Relaxed structures from a DFT study of N on B's site at the perfect screw dislocation in BN (F-43m)

They can include metastable forms and reference structures, such as a clean host or a free molecule. Learned potentials proposed many of the starting structures, and made any amorphous part.

The defect in the perfect supercell (B287N289, charge +2), relaxed in r2SCAN:
576
Lattice="13.2641 -12.5055 0 13.2641 12.5055 0 0 0 10.2107" pbc="T T T"
N 13.27 -10.942 0
B 14.745 -10.42 0
N 10.319 -8.864 -0.001
N 14.745 -8.857 -0.001
B 11.794 -8.338 0
B 16.216 -8.337 0
N 7.37 -6.779 0
N 11.795 -6.776 -0.001
B 8.845 -6.257 0
B 13.267 -6.253 0
B 17.688 -6.253 0.004
N 8.845 -4.694 0
N 13.269 -4.69 -0.001
B 5.898 -4.173 0
B 10.318 -4.172 0
B 14.737 -4.166 0
B 19.147 -4.141 0.044
N 5.897 -2.609 0
N 10.318 -2.608 0
N 14.738 -2.603 0
N 19.156 -2.602 0.005
B 2.956 -2.085 0
B 7.371 -2.091 0
B 11.789 -2.086 0
B 16.203 -2.078 0.001
B 20.604 -2.081 0.044
N 2.952 -0.522 0
N 7.37 -0.525 0
N 11.789 -0.522 0
N 16.208 -0.519 0
N 25.059 -0.521 0
B 0.012 0.005 0
B 4.426 -0.005 0
B 8.843 -0.008 0
B 13.26 0.001 0
B 17.676 0.006 0.001
B 22.11 -0.001 0.004
N 4.425 1.562 0
N 8.842 1.559 0
N 13.26 1.565 0
N 17.682 1.562 0
B 5.896 2.074 0
B 10.315 2.075 0.001
B 14.733 2.086 0
B 19.156 2.084 0
B 23.584 2.083 0
N 5.898 3.645 0
N 10.312 3.647 0
N 14.734 3.649 0
N 19.159 3.642 -0.001
B 7.367 4.144 0.002
B 11.79 4.164 0
B 16.21 4.17 0
B 20.634 4.165 0
N 16.209 5.732 0
B 13.268 6.254 0
B 17.687 6.251 0
N 13.264 7.82 0
N 17.686 7.814 0
B 14.747 8.339 0.001
N 14.742 9.902 0
B 11.814 10.433 0.002
B 12.533 -10.419 1.276
N 12.532 -8.859 1.276
N 16.953 -8.857 1.276
B 9.582 -8.339 1.276
B 14.006 -8.337 1.276
N 9.583 -6.778 1.276
N 14.007 -6.773 1.275
N 18.426 -6.771 1.276
B 6.634 -6.256 1.276
B 11.056 -6.255 1.276
B 15.477 -6.252 1.276
N 6.634 -4.694 1.276
N 11.057 -4.692 1.276
N 15.482 -4.687 1.274
N 19.892 -4.682 1.28
B 8.108 -4.173 1.276
B 12.527 -4.169 1.276
B 16.943 -4.161 1.282
B 21.331 -4.14 1.305
N 3.687 -2.607 1.276
N 8.107 -2.61 1.276
N 12.528 -2.606 1.276
N 16.946 -2.601 1.277
N 21.363 -2.602 1.28
B 5.163 -2.089 1.276
B 9.58 -2.09 1.276
B 13.996 -2.082 1.276
B 18.404 -2.071 1.29
B 22.849 -2.072 1.285
N 0.741 -0.52 1.276
N 5.161 -0.524 1.276
N 9.579 -0.524 1.276
N 13.998 -0.519 1.276
N 18.418 -0.52 1.277
N 22.844 -0.524 1.276
B 2.218 0 1.276
B 6.634 -0.007 1.276
B 11.051 -0.004 1.277
B 15.467 0.004 1.277
B 19.888 0.003 1.282
B 24.325 0.005 1.278
N 2.216 1.563 1.276
N 6.633 1.56 1.276
N 11.05 1.564 1.277
N 15.47 1.565 1.276
N 19.896 1.557 1.274
N 24.321 1.561 1.276
B 3.688 2.081 1.277
B 8.105 2.073 1.277
B 12.524 2.084 1.276
B 16.943 2.088 1.276
B 21.37 2.083 1.276
N 8.104 3.646 1.276
N 16.945 3.647 1.276
N 21.371 3.641 1.275
N 12.521 3.651 1.276
B 5.157 4.162 1.278
B 9.575 4.159 1.274
B 13.999 4.17 1.276
B 18.421 4.168 1.276
N 9.568 5.749 1.265
N 13.996 5.735 1.276
N 18.422 5.729 1.276
B 6.623 6.245 1.285
B 11.052 6.254 1.272
B 15.476 6.253 1.276
N 11.034 7.822 1.265
N 15.474 7.817 1.277
B 12.535 8.345 1.274
B 16.953 8.336 1.277
N 12.529 9.903 1.276
B 14.012 10.425 1.277
N 11.779 5.74 2.55
N 8.834 7.823 2.539
N 13.268 -10.942 2.552
B 14.743 -10.421 2.553
N 10.32 -8.861 2.552
N 14.743 -8.858 2.552
B 11.794 -8.337 2.552
B 16.213 -8.339 2.553
N 7.37 -6.779 2.552
N 11.795 -6.776 2.552
N 16.215 -6.772 2.552
B 8.845 -6.256 2.552
B 13.266 -6.253 2.552
B 17.68 -6.253 2.555
N 8.845 -4.694 2.552
N 13.268 -4.69 2.552
N 17.684 -4.686 2.553
B 5.898 -4.173 2.553
B 10.318 -4.172 2.552
B 14.735 -4.166 2.553
B 19.142 -4.159 2.566
N 5.897 -2.609 2.553
N 10.318 -2.608 2.553
N 14.736 -2.603 2.552
N 19.153 -2.6 2.556
N 23.577 -2.601 2.551
B 2.954 -2.085 2.553
B 7.371 -2.09 2.553
B 11.788 -2.086 2.553
B 16.201 -2.078 2.555
B 20.62 -2.07 2.566
N 2.951 -0.522 2.553
N 7.37 -0.524 2.553
N 11.788 -0.521 2.553
N 16.207 -0.518 2.553
N 20.63 -0.52 2.553
N 25.056 -0.52 2.552
B 0.007 0.003 2.553
B 4.426 -0.004 2.553
B 8.843 -0.006 2.553
B 13.259 0.001 2.553
B 17.675 0.008 2.555
B 22.107 0.007 2.555
N 4.424 1.562 2.553
N 8.841 1.562 2.553
N 13.259 1.566 2.553
N 17.682 1.564 2.552
N 22.108 1.56 2.552
B 5.896 2.077 2.553
B 10.313 2.081 2.552
B 14.733 2.087 2.553
B 19.155 2.086 2.553
B 23.584 2.086 2.553
N 5.896 3.647 2.552
N 19.159 3.644 2.552
N 10.309 3.655 2.551
N 14.733 3.65 2.553
B 7.365 4.161 2.554
B 11.786 4.17 2.552
B 16.209 4.17 2.553
B 20.634 4.167 2.552
N 7.365 5.735 2.551
N 16.208 5.732 2.553
B 8.832 6.253 2.552
B 13.262 6.256 2.552
B 17.686 6.251 2.553
N 13.255 7.82 2.551
N 17.686 7.814 2.553
B 10.314 8.348 2.552
B 14.741 8.339 2.552
N 14.739 9.901 2.553
B 11.797 10.429 2.554
B 12.532 -10.419 3.829
N 12.532 -8.859 3.829
N 16.952 -8.858 3.829
B 9.582 -8.338 3.829
B 14.004 -8.337 3.829
N 9.583 -6.778 3.829
N 14.005 -6.774 3.829
N 18.422 -6.771 3.829
B 6.634 -6.256 3.829
B 11.056 -6.255 3.829
B 15.473 -6.252 3.829
B 19.887 -6.254 3.829
N 6.634 -4.694 3.829
N 11.057 -4.692 3.829
N 15.476 -4.688 3.829
N 19.891 -4.684 3.829
B 8.108 -4.173 3.829
B 12.527 -4.169 3.829
B 16.938 -4.163 3.829
B 21.355 -4.157 3.829
N 3.686 -2.607 3.829
N 8.108 -2.609 3.829
N 12.527 -2.606 3.829
N 16.944 -2.601 3.829
N 21.364 -2.601 3.829
B 5.162 -2.088 3.829
B 9.58 -2.089 3.829
B 13.995 -2.082 3.829
B 18.407 -2.073 3.829
B 22.843 -2.074 3.829
N 0.74 -0.52 3.829
N 5.161 -0.524 3.829
N 9.579 -0.523 3.829
N 13.998 -0.519 3.829
N 18.417 -0.517 3.829
N 22.843 -0.52 3.829
B 2.217 0 3.829
B 6.634 -0.006 3.829
B 11.051 -0.002 3.829
B 15.467 0.005 3.829
B 19.888 0.009 3.829
B 24.322 0.005 3.829
N 2.215 1.563 3.829
N 6.633 1.561 3.829
N 11.049 1.567 3.829
N 15.47 1.566 3.829
N 19.894 1.563 3.829
N 24.32 1.562 3.829
B 3.687 2.081 3.829
B 8.104 2.078 3.829
B 12.523 2.086 3.829
B 16.943 2.089 3.829
B 21.37 2.087 3.829
N 8.103 3.649 3.829
N 16.945 3.648 3.829
N 21.371 3.644 3.829
N 12.519 3.653 3.829
B 5.156 4.164 3.829
B 9.573 4.168 3.829
B 13.997 4.171 3.829
B 18.421 4.168 3.829
N 9.569 5.742 3.829
N 13.993 5.736 3.829
N 18.422 5.729 3.829
B 11.048 6.257 3.829
B 15.473 6.254 3.829
N 11.042 7.823 3.829
N 15.471 7.817 3.829
B 12.527 8.343 3.829
B 16.951 8.336 3.829
N 12.525 9.903 3.829
B 14.007 10.425 3.829
N 13.268 -10.942 5.105
B 14.743 -10.421 5.105
N 10.32 -8.861 5.105
N 14.743 -8.858 5.105
B 11.794 -8.337 5.105
B 16.213 -8.339 5.105
N 7.37 -6.779 5.105
N 11.795 -6.776 5.105
N 16.215 -6.772 5.105
B 8.845 -6.256 5.105
B 13.266 -6.253 5.105
B 17.68 -6.253 5.103
N 8.845 -4.694 5.105
N 13.268 -4.69 5.106
N 17.684 -4.686 5.104
B 5.898 -4.173 5.105
B 10.318 -4.172 5.105
B 14.735 -4.166 5.105
B 19.142 -4.159 5.092
N 5.897 -2.609 5.105
N 10.318 -2.608 5.105
N 14.736 -2.603 5.105
N 19.153 -2.6 5.102
N 23.577 -2.601 5.106
B 2.954 -2.085 5.105
B 7.371 -2.09 5.105
B 11.788 -2.086 5.105
B 16.201 -2.078 5.103
B 20.62 -2.07 5.092
N 2.951 -0.522 5.105
N 7.37 -0.524 5.105
N 11.788 -0.521 5.105
N 16.207 -0.518 5.105
N 20.63 -0.52 5.104
N 25.056 -0.52 5.105
B 0.007 0.003 5.105
B 4.426 -0.004 5.105
B 8.843 -0.006 5.105
B 13.259 0.001 5.105
B 17.675 0.008 5.103
B 22.107 0.007 5.103
N 4.424 1.562 5.105
N 8.841 1.562 5.105
N 13.259 1.566 5.105
N 17.682 1.564 5.105
N 22.108 1.56 5.105
B 5.896 2.077 5.105
B 10.313 2.081 5.105
B 14.733 2.087 5.105
B 19.155 2.086 5.105
B 23.584 2.086 5.105
N 5.896 3.647 5.105
N 19.159 3.644 5.106
N 10.309 3.655 5.107
N 14.733 3.65 5.105
B 7.365 4.161 5.104
B 11.786 4.17 5.106
B 16.209 4.17 5.105
B 20.634 4.167 5.105
N 7.365 5.735 5.106
N 11.779 5.74 5.108
N 16.208 5.732 5.105
B 8.832 6.253 5.105
B 13.262 6.256 5.106
B 17.686 6.251 5.105
N 8.834 7.823 5.119
N 13.255 7.82 5.107
N 17.686 7.814 5.105
B 10.314 8.348 5.105
B 14.741 8.339 5.105
N 14.739 9.901 5.105
B 11.797 10.429 5.104
B 12.533 -10.419 6.381
N 12.532 -8.859 6.382
N 16.953 -8.857 6.381
B 9.582 -8.339 6.382
B 14.006 -8.337 6.381
N 9.583 -6.778 6.382
N 14.007 -6.773 6.382
N 18.426 -6.771 6.381
B 6.634 -6.256 6.382
B 11.056 -6.255 6.382
B 15.477 -6.252 6.381
N 6.634 -4.694 6.381
N 11.057 -4.692 6.382
N 15.482 -4.687 6.384
N 19.892 -4.682 6.378
B 8.108 -4.173 6.381
B 12.527 -4.169 6.382
B 16.944 -4.161 6.375
B 21.332 -4.14 6.353
N 3.687 -2.607 6.381
N 8.107 -2.61 6.381
N 12.528 -2.606 6.382
N 16.946 -2.601 6.38
N 21.363 -2.602 6.378
B 5.163 -2.089 6.381
B 9.58 -2.09 6.381
B 13.996 -2.082 6.381
B 18.404 -2.071 6.368
B 22.849 -2.072 6.373
N 0.741 -0.52 6.381
N 5.161 -0.524 6.381
N 9.579 -0.524 6.381
N 13.998 -0.519 6.381
N 18.418 -0.52 6.38
N 22.844 -0.524 6.381
B 2.218 0 6.381
B 6.634 -0.007 6.381
B 11.051 -0.004 6.381
B 15.467 0.004 6.381
B 19.888 0.003 6.375
B 24.325 0.005 6.379
N 2.216 1.563 6.381
N 6.633 1.56 6.381
N 11.05 1.564 6.381
N 15.47 1.565 6.381
N 19.896 1.557 6.384
N 24.321 1.561 6.382
B 3.688 2.081 6.381
B 8.105 2.073 6.38
B 12.524 2.084 6.381
B 16.943 2.088 6.381
B 21.37 2.083 6.381
N 8.104 3.646 6.382
N 16.945 3.647 6.382
N 21.371 3.641 6.382
N 12.521 3.651 6.382
B 5.157 4.162 6.379
B 9.575 4.159 6.384
B 13.999 4.17 6.381
B 18.421 4.168 6.382
N 9.568 5.749 6.392
N 13.996 5.735 6.382
N 18.422 5.729 6.382
B 6.623 6.245 6.373
B 11.053 6.254 6.386
B 15.476 6.253 6.381
N 11.034 7.822 6.393
N 15.474 7.817 6.381
B 12.535 8.345 6.384
B 16.953 8.336 6.381
N 12.529 9.903 6.382
B 14.012 10.425 6.38
B 19.147 -4.141 7.614
B 20.604 -2.081 7.614
N 13.27 -10.942 7.658
B 14.745 -10.42 7.658
N 10.319 -8.864 7.658
N 14.745 -8.857 7.658
B 11.794 -8.338 7.658
B 16.216 -8.337 7.657
N 7.37 -6.779 7.658
N 11.795 -6.776 7.658
N 16.222 -6.769 7.659
B 8.845 -6.257 7.658
B 13.267 -6.253 7.658
B 17.688 -6.253 7.654
N 8.845 -4.694 7.658
N 13.269 -4.69 7.658
N 17.705 -4.684 7.665
B 5.898 -4.173 7.658
B 10.318 -4.172 7.658
B 14.737 -4.166 7.658
N 5.897 -2.609 7.658
N 10.318 -2.608 7.658
N 14.738 -2.603 7.658
N 19.156 -2.602 7.652
N 23.585 -2.602 7.66
B 2.956 -2.085 7.657
B 7.371 -2.091 7.658
B 11.789 -2.086 7.658
B 16.203 -2.078 7.656
N 2.952 -0.522 7.658
N 7.37 -0.525 7.658
N 11.789 -0.522 7.658
N 16.208 -0.519 7.658
N 20.635 -0.539 7.665
N 25.059 -0.521 7.658
B 0.012 0.005 7.657
B 4.426 -0.005 7.658
B 8.843 -0.008 7.657
B 13.26 0.001 7.658
B 17.676 0.006 7.656
B 22.11 -0.001 7.654
N 4.425 1.562 7.658
N 8.842 1.559 7.657
N 13.26 1.565 7.658
N 17.682 1.562 7.658
N 22.107 1.553 7.659
B 5.896 2.074 7.657
B 10.315 2.075 7.657
B 14.733 2.086 7.658
B 19.156 2.084 7.658
B 23.584 2.083 7.657
N 5.898 3.645 7.658
N 10.312 3.647 7.658
N 14.734 3.649 7.658
N 19.159 3.642 7.658
B 7.367 4.144 7.656
B 11.79 4.164 7.658
B 16.21 4.17 7.658
B 20.634 4.165 7.658
N 7.369 5.728 7.66
N 11.785 5.736 7.66
N 16.209 5.732 7.658
B 8.832 6.205 7.673
B 13.268 6.254 7.658
B 17.687 6.251 7.658
N 8.818 7.834 7.695
N 13.264 7.82 7.658
N 17.686 7.814 7.658
B 14.747 8.339 7.657
B 10.359 8.365 7.673
N 14.742 9.902 7.657
B 11.814 10.433 7.656
B 12.534 -10.421 8.934
N 12.532 -8.86 8.934
N 16.957 -8.854 8.934
B 9.582 -8.34 8.934
B 14.006 -8.337 8.934
N 9.583 -6.779 8.934
N 14.009 -6.773 8.934
N 18.439 -6.759 8.934
B 6.634 -6.256 8.934
B 11.056 -6.255 8.934
B 15.479 -6.251 8.934
N 6.634 -4.694 8.934
N 11.057 -4.693 8.934
N 15.484 -4.686 8.934
N 19.939 -4.671 8.934
B 8.108 -4.174 8.934
B 12.528 -4.169 8.934
B 16.947 -4.16 8.934
N 21.367 -4.165 8.934
N 21.368 -2.65 8.934
N 3.688 -2.607 8.934
N 8.107 -2.61 8.934
N 12.528 -2.606 8.934
N 16.95 -2.602 8.934
B 5.163 -2.089 8.934
B 9.58 -2.09 8.934
B 13.997 -2.082 8.934
B 18.406 -2.072 8.934
B 22.896 -2.081 8.934
N 0.743 -0.519 8.934
N 5.161 -0.524 8.934
N 9.579 -0.525 8.934
N 13.998 -0.519 8.934
N 18.42 -0.523 8.934
N 22.837 -0.54 8.934
B 2.22 0.001 8.934
B 6.634 -0.009 8.934
B 11.052 -0.005 8.934
B 15.468 0.004 8.934
B 19.888 0 8.934
B 24.331 0.002 8.934
N 2.217 1.565 8.934
N 6.633 1.558 8.934
N 11.051 1.562 8.934
N 15.471 1.565 8.934
N 19.896 1.554 8.934
N 24.319 1.556 8.934
B 3.69 2.081 8.934
B 8.106 2.069 8.934
B 12.524 2.082 8.934
B 16.943 2.087 8.934
B 21.37 2.081 8.934
N 8.105 3.641 8.934
N 12.523 3.65 8.934
N 16.946 3.647 8.934
N 21.371 3.64 8.934
B 9.58 4.145 8.934
B 5.163 4.158 8.934
B 14 4.169 8.934
B 18.421 4.167 8.934
N 9.574 5.729 8.934
N 13.998 5.734 8.934
N 18.422 5.728 8.934
B 6.648 6.204 8.934
B 11.063 6.246 8.934
B 15.477 6.253 8.934
N 11.055 7.823 8.934
N 15.475 7.817 8.934
B 12.551 8.345 8.934
B 16.954 8.336 8.934
N 12.534 9.904 8.934
B 14.016 10.427 8.934
N 16.222 -6.769 10.209
N 17.705 -4.684 10.204
N 23.585 -2.602 10.209
N 20.635 -0.539 10.204
N 22.107 1.553 10.209
N 7.369 5.728 10.209
N 11.785 5.736 10.209
B 8.832 6.205 10.195
N 8.818 7.834 10.173
B 10.359 8.365 10.195
